orthorhombic Cs2K3ClI4 (space group Immm, #71) was studied in HSE06 hybrid DFT (remark: doubtful: the cell and its end members may not have kept one structure), where its ΔE_mix vs. Immm Cs5ClI4 and Immm K5ClI4 equals 12.99 meV/atom.